DFT results

At the LDA level, m-Hf₀.₅Zr₀.₅O₂ (space group P21/c) with uncompensated oxygen vacancies at 1.56% of oxygen sites (polar-phase (111) in-plane lattice, ε_∥ = 0%, this phase in its lowest-energy epitaxial orientation, single quasirandom Hf₁₆Zr₁₆O₆₃ supercell) (remark: not checked against measurements; the monoclinic phase is strongly distorted) shows a mean static permittivity (at fixed strain) of 23.3, a static permittivity normal to the film (at fixed strain, with its long axis at about 55° to the film's normal, its twofold axis at about 55° to the film's normal and the normal within its acute angle) of 20.8, a mean optical permittivity of 5.32, a lowest principal static permittivity (at fixed strain) of 16.3, a middle principal static permittivity (at fixed strain) of 22.2 and a highest principal static permittivity (at fixed strain) of 31.5.